First-principles data

Crystal & Space group & System & Theory & Remark & Effective mass of electrons [m_e] \\
\hline
trigonal K$_{2}$SrMnV$_{2}$O$_{8}$ & P-3m1 & - & DFT-r2SCAN & - & 2.05 \\
hexagonal La$_{2}$Te$_{2}$HF & P-6m2 & - & DFT-HSE06 & - & 0.29 \\
triclinic C$_{2}$H$_{7}$N$_{3}$O$_{2}$ & P-1 & (010) biaxial strain, ε$_{∥}$ = +2.4%, ε$_{⊥}$ = 0 & HSE06+D3 & - & 3.47 \\
SnZrO3 & Amm2 & +1% biaxial strain in the (010) plane, other dimensions held & LMBJ & - & 0.44 \\
SiN2 & Pa-3 & +2.4% uniaxial strain along [001], other dimensions held & DFT-HSE06 & - & 0.58 \\
trigonal ordered Mg$_{0.25}$Cd$_{0.75}$S$_{0.875}$Se$_{0.125}$ & P3m1 & - & TASK & - & 0.25 \\
monoclinic ordered BeHg$_{0.5}$Zn$_{0.5}$S$_{2}$ & Cm & - & GLLB-SC & - & 0.25 \\
orthorhombic Al$_{2}$S$_{3}$ & Imm2 & - & GLLB-SC & - & 0.44 \\
triclinic Hf$_{2}$ZrSnS$_{8}$ & P-1 & P-1-ordered & rev-vdW-DF2 & doubtful & 0.48 \\
trigonal LiAcFeH$_{6}$ & P3m1 & -0.5% uniaxial strain parallel to [0001] & DFT-r2SCAN & - & 0.96 \\
monoclinic ordered In$_{0.25}$Al$_{0.75}$P$_{0.5}$Sb$_{0.25}$As$_{0.25}$ & Cm & (100) biaxial strain, ε$_{∥}$ = +2%, ε$_{⊥}$ = 0 & DFT-HSE06 & - & 0.15 \\
rhombohedral CuVF$_{6}$ & R-3 & - & DFT-r2SCAN & - & 1.42 \\
Cd3MgS2Te2 & Pmm2 & - & DFT-r2SCAN & - & 0.15 \\
tetragonal BaC$_{4}$O$_{4}$ & I4$_{1}$/amd & - & DFT-PBEsol & doubtful & 4.94 \\
TlHCl2 & P21/m & - & BEEF-vdW & doubtful: it relaxed to a cell whose proportions differ from the given one's by over 8% & 0.74 \\
triclinic C$_{10}$H$_{5}$ClO$_{3}$ & P-1 & 2 GPa & HSE06+D3(BJ) & - & 3.59 \\